Computed values

tetragonal Ba2Zn2AsSbF2 (P4mm, tetragonal), -1% axial strain in the [100] direction by LDA => volume 21.1 Å^3/atom
cubic BaZn (Pm-3m, cubic) by r2SCAN+D4 => volume 33.4 Å^3/atom
tetragonal Be2SSe (P-4m2, tetragonal), 3 GPa by SOGGA => volume 14.9 Å^3/atom
tetragonal Mg2SeTe (P4/mmm, tetragonal) by vdW-DF2 => lowest zone-center optical phonon frequency (negative if imaginary) -67.19 cm-1
tetragonal MgPtPd2 (P4/mmm, tetragonal), (001)-plane biaxial strain: -1% by HSE06 => lowest zone-center optical phonon frequency (negative if imaginary) 124.2 cm-1
monoclinic Zr2NiGe (P21/m, monoclinic) by HSE06 => lowest zone-center optical phonon frequency (negative if imaginary) 94.12 cm-1
rhombohedral Ca2PtSe (R-3m, rhombohedral) by PET-MAD-S 1.6+D3(BJ) (machine-learned potential) => elastic constant C44 38.81 GPa, Voigt-Reuss-Hill Poisson ratio ν_VRH 0.264, vL (polycrystal) 3.834 km s⁻¹, polycrystalline transverse sound velocity 2.173 km s⁻¹, θD from elastic constants 246.6 K
TaGeAs (I4mm) by TM => density of states within about 0.2 eV of the Fermi energy 0.412 states/eV per atom, average vF 7.140 10⁵ m/s
cubic NaBaAs (F-43m, cubic) by r²SCAN => maximum zone-centre vibrational frequency of the computational cell 162.1 cm-1
monoclinic IrSnTe4 (C2/m, monoclinic) by PET-OMAD-S (machine-learned potential) => GH 25.31 GPa, Young's modulus (Voigt–Reuss–Hill average) 66.16 GPa, Voigt-Reuss-Hill Poisson ratio ν_VRH 0.307, vL (polycrystal) 3.272 km s⁻¹, polycrystalline transverse sound velocity 1.726 km s⁻¹, θD from elastic constants 192.1 K
O1-NiO2 (P-3m1, trigonal), -0.75% axial strain in the [1-100] direction by HSE06+D3(BJ) => calculated minimum direct band gap 2.606 eV
rhombohedral CaSc2ZrO6 (R3, rhombohedral), 5 GPa by PBEsol => volume 12.0 Å^3/atom
trigonal Hf2Nb2VN5 (P3m1, trigonal) by PBEsol => elastic constant C33 772.6 GPa, elastic constant C44 165.2 GPa, Voigt-Reuss-Hill Poisson ratio ν_VRH 0.234, vL (polycrystal) 7.308 km s⁻¹, polycrystalline transverse sound velocity 4.306 km s⁻¹, θD from elastic constants 646.6 K
triclinic SiGeN2O (P1, triclinic), (001)-plane biaxial strain: +0.75% by PET-OMat-S (machine-learned potential) (remark: without LO-TO splitting) => highest-frequency Γ mode without LO–TO splitting 912 cm-1
delta′-Ti2N (I41/amd, tetragonal), (100)-plane biaxial strain: -3% by GFN1-xTB (tight binding) => lowest zone-center optical phonon frequency (negative if imaginary) 196.1 cm-1
orthorhombic Ba5SSe4 (Immm, orthorhombic) by r²SCAN => a 4.666 Å, cell parameter along the b axis 6.607 Å, unit-cell edge length c 23.35 Å, mass per unit volume 4.773 g/cm³, average nearest-neighbor distance 3.282 Å, shortest bond length from S to its first coordination sphere 3.242 Å
trigonal Rh3Cd2Sb (P-3m1, trigonal) by r²SCAN => lowest zone-center optical phonon frequency (negative if imaginary) 82.71 cm-1
triclinic B2Al2NAs2P (P1, triclinic) by PBEsol => GH 76.99 GPa, Young's modulus (Voigt–Reuss–Hill average) 193.0 GPa, maximum zone-centre vibrational frequency of the computational cell 846.0 cm-1, B2Al2NP3–B2Al2NAs3 mixing energy (C2 endmembers as reference) -9.352 meV/atom, Voigt-Reuss-Hill Poisson ratio ν_VRH 0.253, vL (polycrystal) 7.653 km s⁻¹
monoclinic B8P3As4Sb (Pm, monoclinic) by r²SCAN => mean distance between the boron site and the 4 closest atoms 2.060 Å
tetragonal Ag2HgSiS4 (I-42m, tetragonal) by LDA => calculated minimum direct band gap 0.477 eV
tetragonal ZnAgIn (P4/nmm, tetragonal) by PBEsol => volume 18.2 Å^3/atom
orthorhombic Hf3Pb (Cmcm, orthorhombic) by r²SCAN => K0 113 GPa
orthorhombic Cs3RbH4Po4 (Imm2, orthorhombic) by r²SCAN => volume 36.8 Å^3/atom
triclinic MgGaAlSeS2Te (P1, triclinic) by LDA => volume 24.2 Å^3/atom
rhombohedral Ti4Rh (R-3m, rhombohedral) by PBEsol => lowest zone-center optical phonon frequency (negative if imaginary) 165.2 cm-1, ab-plane electron-phonon resistivity at room temperature 50.31 μΩ cm, ρc (phonon-limited, 300 K) 59.43 μΩ cm, e-ph coupling constant 0.643, 300 K electron mean free path 2.548 nm
CsRb3Se2 (P-4m2), on the lattice of CsRb3S2 by HSEsol (remark: without LO-TO splitting) => highest-frequency Γ mode without LO–TO splitting 128 cm-1
cubic ZrRhCuSn (F-43m, cubic) by MACE-MPA-0 (machine-learned potential) => lowest zone-center optical phonon frequency (negative if imaginary) 107.1 cm-1
monoclinic InGaAlVAs4 (Pm, monoclinic), +1.6% axial strain in the [100] direction by PBEsol+DMFT => largest persistent d-electron local moment in the paramagnet 2.216 μB, largest instantaneous d-electron local moment 2.581 μB
tetragonal Sr2TiSnO6 (I4/m, tetragonal) by r²SCAN => volume 12.6 Å^3/atom
trigonal CoPdAu2In (P3m1, trigonal) by HSE06 (remark: not the ground state) => calculated band gap 0.00 eV
triclinic Li2CaMgBr4Cl2 (P1, triclinic), +1% axial strain in the [010] direction by PBEsol => lowest zone-center optical phonon frequency (negative if imaginary) 54.46 cm-1, average high-frequency dielectric constant 3.330, orientationally averaged refractive index in the long-wavelength limit 1.825
rhombohedral CsSbCl6 (R-3, rhombohedral), (0001)-plane biaxial strain: -1.2% by mBEEF => volume 31.4 Å^3/atom